| crystal | case | method | remark | ionization potential [eV] |
|---|---|---|---|---|
| TiSnS₃Se | neutral Sn-on-Ti antisite defect (next to 4 S and 2 Se) in a sheet, calculated in a cell of 36 atoms | GAM | doubtful | 6.1 |